{"formula": "KBiF4 (potassium bismuth fluoride)", "sg": "P4/mmm", "xc": "DFT (PBEsol)", "elastic constant C33 [GPa]": 82.82, "elastic constant C44 [GPa]": 21.04, "Poisson's ratio (Hill average)": 0.297, "longitudinal speed of sound in a polycrystal [km/s]": 4.224, "transverse speed of sound in a polycrystal [km/s]": 2.270, "elastic Debye temperature [K]": 297.8}
{"formula": "MgHg2Zn3Se6 (magnesium mercury zinc selenide)", "sg": "P3m1", "xc": "DFT (PBEsol)", "elastic constant C33 [GPa]": 101.7, "elastic constant C44 [GPa]": 15.81, "Poisson's ratio (Hill average)": 0.347, "longitudinal speed of sound in a polycrystal [km/s]": 3.647, "transverse speed of sound in a polycrystal [km/s]": 1.764, "elastic Debye temperature [K]": 201.7}
{"formula": "FrBiCl6", "sg": "R-3", "xc": "DFT (PBEsol)", "elastic constant C33 [GPa]": 23.04, "elastic constant C44 [GPa]": 1.81, "Poisson's ratio (Hill average)": 0.336, "longitudinal speed of sound in a polycrystal [km/s]": 1.688, "transverse speed of sound in a polycrystal [km/s]": 0.838, "elastic Debye temperature [K]": 88.67}
{"formula": "ZrVNbN3", "sg": "P3m1", "xc": "DFT (PBEsol)", "elastic constant C33 [GPa]": 446.8, "elastic constant C44 [GPa]": 210.0, "Poisson's ratio (Hill average)": 0.293, "longitudinal speed of sound in a polycrystal [km/s]": 8.186, "transverse speed of sound in a polycrystal [km/s]": 4.431, "elastic Debye temperature [K]": 678.2}
{"formula": "Be-Zr compound Be5Zr", "sg": "P6/mmm", "xc": "DFT (PBEsol)", "elastic constant C33 [GPa]": 274.9, "elastic constant C44 [GPa]": 163.9, "Poisson's ratio (Hill average)": 0.162, "longitudinal speed of sound in a polycrystal [km/s]": 8.739, "transverse speed of sound in a polycrystal [km/s]": 5.550, "elastic Debye temperature [K]": 836.9}
{"formula": "PbHg2MgS4", "sg": "I-4", "xc": "DFT (PBEsol)", "elastic constant C33 [GPa]": 61.72, "elastic constant C44 [GPa]": 2.94, "highest zone-centre vibration of the computed cell [cm⁻¹]": 318.0, "Poisson's ratio (Hill average)": 0.452, "longitudinal speed of sound in a polycrystal [km/s]": 3.167, "transverse speed of sound in a polycrystal [km/s]": 0.941}
{"formula": "Al2PBi", "sg": "I-42d", "xc": "DFT (PBEsol)", "elastic constant C33 [GPa]": 89.66, "elastic constant C44 [GPa]": 43.43, "Poisson's ratio (Hill average)": 0.277, "longitudinal speed of sound in a polycrystal [km/s]": 4.691, "transverse speed of sound in a polycrystal [km/s]": 2.606, "elastic Debye temperature [K]": 294.0}
{"formula": "Ta-W-Mo compound TaW2Mo3", "sg": "P4/mmm", "xc": "HSE06 hybrid DFT", "elastic constant C33 [GPa]": 513.8, "elastic constant C44 [GPa]": 118.3, "Poisson's ratio (Hill average)": 0.293, "longitudinal speed of sound in a polycrystal [km/s]": 5.717, "transverse speed of sound in a polycrystal [km/s]": 3.095, "elastic Debye temperature [K]": 408.9}
{"formula": "Na2InYI6 (sodium indium yttrium iodide)", "sg": "R3", "xc": "DFT (PBEsol)", "elastic constant C33 [GPa]": 19.92, "elastic constant C44 [GPa]": 6.56, "Poisson's ratio (Hill average)": 0.353, "longitudinal speed of sound in a polycrystal [km/s]": 2.190, "transverse speed of sound in a polycrystal [km/s]": 1.043, "elastic Debye temperature [K]": 102.3}
{"formula": "Cu-Zn-Al compound Cu4Zn3Al", "sg": "I4/mmm", "xc": "DFT (PBEsol)", "elastic constant C33 [GPa]": 143.3, "elastic constant C44 [GPa]": 108.5, "Poisson's ratio (Hill average)": 0.366, "longitudinal speed of sound in a polycrystal [km/s]": 4.892, "transverse speed of sound in a polycrystal [km/s]": 2.249, "elastic Debye temperature [K]": 325.9}
{"formula": "Ti-Ru-Pd compound Ti4RuPd", "sg": "P4/mmm", "xc": "HSE06 hybrid DFT", "elastic constant C33 [GPa]": 220.6, "elastic constant C44 [GPa]": 93.66, "Poisson's ratio (Hill average)": 0.286, "longitudinal speed of sound in a polycrystal [km/s]": 6.256, "transverse speed of sound in a polycrystal [km/s]": 3.424, "elastic Debye temperature [K]": 456.9}
{"formula": "In2BP3", "sg": "I-4m2", "xc": "DFT (PBEsol)", "elastic constant C33 [GPa]": 155.1, "elastic constant C44 [GPa]": 48.47, "Poisson's ratio (Hill average)": 0.298, "Vickers hardness (empirical estimate) [GPa]": 6.057, "longitudinal speed of sound in a polycrystal [km/s]": 5.501, "transverse speed of sound in a polycrystal [km/s]": 2.953}
{"formula": "ScNb2B6 (scandium niobium boride)", "sg": "P6/mmm", "xc": "DFT (PBEsol)", "elastic constant C33 [GPa]": 451.2, "elastic constant C44 [GPa]": 261.4, "Poisson's ratio (Hill average)": 0.160, "longitudinal speed of sound in a polycrystal [km/s]": 9.960, "transverse speed of sound in a polycrystal [km/s]": 6.336, "elastic Debye temperature [K]": 990.2}
{"formula": "Ta-Mo-Ru-Pt compound TaMoRu4Pt2", "sg": "I4/mmm", "xc": "optPBE-vdW", "elastic constant C33 [GPa]": 418.2, "elastic constant C44 [GPa]": 215.4, "Poisson's ratio (Hill average)": 0.249, "longitudinal speed of sound in a polycrystal [km/s]": 5.831, "transverse speed of sound in a polycrystal [km/s]": 3.370, "elastic Debye temperature [K]": 452.1}
{"formula": "Zr5TaC2N4", "sg": "P-6m2", "xc": "DFT (PBEsol)", "elastic constant C33 [GPa]": 555.4, "elastic constant C44 [GPa]": 124.0, "Poisson's ratio (Hill average)": 0.250, "longitudinal speed of sound in a polycrystal [km/s]": 7.507, "transverse speed of sound in a polycrystal [km/s]": 4.334, "elastic Debye temperature [K]": 628.7}
{"formula": "Y3PtAl3Si2 (yttrium platinum aluminum silicide)", "sg": "P-62m", "xc": "DFT (PBEsol)", "elastic constant C33 [GPa]": 206.1, "elastic constant C44 [GPa]": 100.7, "Poisson's ratio (Hill average)": 0.228, "longitudinal speed of sound in a polycrystal [km/s]": 5.875, "transverse speed of sound in a polycrystal [km/s]": 3.486, "elastic Debye temperature [K]": 431.4}
{"formula": "Zr-Au-In compound Zr3Au2In", "sg": "P4/mmm", "xc": "DFT (PBEsol)", "elastic constant C33 [GPa]": 194.5, "elastic constant C44 [GPa]": 82.60, "Drude plasma energy (mean over directions) [eV]": 5.115, "Drude plasma energy (in the basal plane) [eV]": 5.510, "Drude plasma energy (along c) [eV]": 4.217, "resistivity times mean free path, ρλ (mean over directions) [10⁻¹⁶ Ω m²]": 10.05}
{"formula": "Li2BaCaSb2 (lithium barium calcium antimonide)", "sg": "P-3m1", "xc": "DFT (PBEsol)", "elastic constant C33 [GPa]": 62.34, "elastic constant C44 [GPa]": 30.14, "Poisson's ratio (Hill average)": 0.185, "longitudinal speed of sound in a polycrystal [km/s]": 4.117, "transverse speed of sound in a polycrystal [km/s]": 2.559, "elastic Debye temperature [K]": 279.9}
{"formula": "Mg6HgO7 (magnesium mercury oxide)", "sg": "I4/mmm", "xc": "DFT (PBEsol)", "elastic constant C33 [GPa]": 190.2, "elastic constant C44 [GPa]": 74.46, "Poisson's ratio (Hill average)": 0.275, "longitudinal speed of sound in a polycrystal [km/s]": 6.831, "transverse speed of sound in a polycrystal [km/s]": 3.804, "elastic Debye temperature [K]": 577.7}
{"formula": "Ti-Mg compound Ti4Mg3", "sg": "P6/mmm", "xc": "DFT (PBEsol)", "elastic constant C33 [GPa]": 142.6, "elastic constant C44 [GPa]": 19.52, "Poisson's ratio (Hill average)": 0.341, "longitudinal speed of sound in a polycrystal [km/s]": 5.818, "transverse speed of sound in a polycrystal [km/s]": 2.855, "elastic Debye temperature [K]": 362.2}
{"formula": "Cs2PoI6", "sg": "I4/m", "xc": "DFT (PBEsol)", "elastic constant C33 [GPa]": 12.32, "elastic constant C44 [GPa]": 4.91, "Poisson's ratio (Hill average)": 0.350, "longitudinal speed of sound in a polycrystal [km/s]": 1.775, "transverse speed of sound in a polycrystal [km/s]": 0.852, "elastic Debye temperature [K]": 80.37}
{"formula": "La2Ni3Si (lanthanum nickel silicide)", "sg": "P-6m2", "xc": "DFT (PBEsol)", "elastic constant C33 [GPa]": 124.2, "elastic constant C44 [GPa]": 31.95, "Drude plasma energy (mean over directions) [eV]": 2.925, "Drude plasma energy (in the basal plane) [eV]": 3.166, "Drude plasma energy (along c) [eV]": 2.373, "resistivity times mean free path, ρλ (mean over directions) [10⁻¹⁶ Ω m²]": 19.11}
{"formula": "Sr-Ga-Bi compound SrGa2Bi", "sg": "P4/mmm", "xc": "DFT (PBEsol)", "elastic constant C33 [GPa]": 62.22, "elastic constant C44 [GPa]": 30.41, "Poisson's ratio (Hill average)": 0.272, "longitudinal speed of sound in a polycrystal [km/s]": 3.160, "transverse speed of sound in a polycrystal [km/s]": 1.768, "elastic Debye temperature [K]": 199.7}
{"formula": "Hf3TaBi2P2 (hafnium tantalum bismuth phosphide)", "sg": "P3m1", "xc": "DFT (PBEsol)", "elastic constant C33 [GPa]": 198.5, "elastic constant C44 [GPa]": 109.9, "Poisson's ratio (Hill average)": 0.273, "longitudinal speed of sound in a polycrystal [km/s]": 4.224, "transverse speed of sound in a polycrystal [km/s]": 2.360, "elastic Debye temperature [K]": 286.9}
{"formula": "SrAlN (strontium aluminum nitride)", "sg": "P4/nmm", "xc": "DFT (PBEsol)", "elastic constant C33 [GPa]": 185.7, "elastic constant C44 [GPa]": 38.76, "Poisson's ratio (Hill average)": 0.256, "longitudinal speed of sound in a polycrystal [km/s]": 5.717, "transverse speed of sound in a polycrystal [km/s]": 3.276, "elastic Debye temperature [K]": 411.6}
{"formula": "Rb2AsOF5", "sg": "I4mm", "xc": "vdW-DF2", "elastic constant C33 [GPa]": 29.12, "elastic constant C44 [GPa]": 8.43, "Poisson's ratio (Hill average)": 0.339, "longitudinal speed of sound in a polycrystal [km/s]": 2.949, "transverse speed of sound in a polycrystal [km/s]": 1.455, "elastic Debye temperature [K]": 184.9}
{"formula": "In5N4P", "sg": "R3m", "xc": "DFT (PBEsol)", "elastic constant C33 [GPa]": 204.5, "elastic constant C44 [GPa]": 32.56, "Poisson's ratio (Hill average)": 0.344, "Vickers hardness (empirical estimate) [GPa]": 5.925, "longitudinal speed of sound in a polycrystal [km/s]": 5.079, "transverse speed of sound in a polycrystal [km/s]": 2.477}
{"formula": "BaTiN2", "sg": "P4/nmm", "xc": "WC", "elastic constant C33 [GPa]": 144.6, "elastic constant C44 [GPa]": 36.46, "Poisson's ratio (Hill average)": 0.310, "longitudinal speed of sound in a polycrystal [km/s]": 5.691, "transverse speed of sound in a polycrystal [km/s]": 2.985, "elastic Debye temperature [K]": 397.2}
{"formula": "Ti2S3Te", "sg": "P3m1", "xc": "rVV10", "elastic constant C33 [GPa]": 47.26, "elastic constant C44 [GPa]": 11.12, "Poisson's ratio (Hill average)": 0.256}
{"formula": "Y-Hf-In compound Y2HfIn3", "sg": "P4/mmm", "xc": "DFT (PBEsol)", "elastic constant C33 [GPa]": 110.9, "elastic constant C44 [GPa]": 62.97, "Drude plasma energy (mean over directions) [eV]": 4.054, "Drude plasma energy (in the basal plane) [eV]": 4.528, "Drude plasma energy (along c) [eV]": 2.880, "resistivity times mean free path, ρλ (mean over directions) [10⁻¹⁶ Ω m²]": 13.99}
{"formula": "Pt2AgZn", "sg": "P4/mmm", "xc": "DFT (PBEsol)", "elastic constant C33 [GPa]": 224.1, "elastic constant C44 [GPa]": 81.84, "Drude plasma energy (mean over directions) [eV]": 7.296, "Drude plasma energy (in the basal plane) [eV]": 7.493, "Drude plasma energy (along c) [eV]": 6.887, "resistivity times mean free path, ρλ (mean over directions) [10⁻¹⁶ Ω m²]": 9.162}
{"formula": "Ru-Pt compound RuPt4", "sg": "I4/m", "xc": "DFT (PBEsol)", "elastic constant C33 [GPa]": 428.0, "elastic constant C44 [GPa]": 147.6, "Poisson's ratio (Hill average)": 0.321, "longitudinal speed of sound in a polycrystal [km/s]": 4.825, "transverse speed of sound in a polycrystal [km/s]": 2.478, "elastic Debye temperature [K]": 337.6}